DFT results

PBE+D3(BJ) run on trigonal MoReS3Se (space group P3m1) finished: DOS within ~0.2 eV of E_F = 0.411 states/eV per atom
r²SCAN run on tetragonal TiTaRu2 intermetallic (space group P4/mmm), uniaxial [001] strain of +2% finished: DOS within ~0.2 eV of E_F = 0.746 states/eV per atom, average electron speed at the Fermi level = 3.460 10⁵ m/s, strain energy E_s = 2.953 meV atom⁻¹, σ_uniaxial (tensile > 0) = 3.155 GPa
GGA-PBE run on trigonal Ge2SbGaTe5 (space group P3m1), +1.6% (0001) biaxial strain, out-of-plane dimension fixed finished: DOS within ~0.2 eV of E_F = 0.252 states/eV per atom
GGA-PBEsol run on VO2 (space group I41/amd) finished: DOS within ~0.2 eV of E_F = 0.652 states/eV per atom, spin polarization near the Fermi level = 99.17 %, maximum spin magnetic moment on a single atom = 1.220 μB
LDA run on LuNi2B2C (space group I4/mmm) finished: DOS within ~0.2 eV of E_F = 0.486 states/eV per atom
GGA-PBEsol run on Ge finished: DOS within ~0.2 eV of E_F = 0.018 states/eV per atom, polycrystalline shear modulus in the Voigt-Reuss-Hill approximation = 47.92 GPa, E_Hill = 116.2 GPa, elastic stiffness coefficient c11 = 114.4 GPa, elastic stiffness coefficient c12 = 43.75 GPa, elastic stiffness coefficient c44 = 58.77 GPa; vs measured: shear modulus 54.6 GPa, Young's modulus 128 GPa, C11 128.53 GPa (single crystal, 293 K, high purity), C12 48.26 GPa (diamond, single crystal, 298 K, adiabatic), C44 68 GPa (single crystal, 298 K, adiabatic)
GGA-PBE run on D022 VNi3 (space group I4/mmm), at 6 GPa finished: DOS within ~0.2 eV of E_F = 0.650 states/eV per atom, average electron speed at the Fermi level = 2.782 10⁵ m/s
GGA-PBE run on tetragonal PbTiO2Te (space group I4mm) finished: DOS within ~0.2 eV of E_F = 0.277 states/eV per atom